DFT results

Li2Pd5AlI4 in I4/mmm | r2SCAN+rVV10 | volume 22.9 Å³ per atom
Sc3Hf2Si3 in P63/mcm | r²SCAN | volume 19.2 Å³ per atom
LaN2 in C2/c | r²SCAN | volume 14.7 Å³ per atom
calcium orthotellurate in R-3 | r²SCAN | volume 14.1 Å³ per atom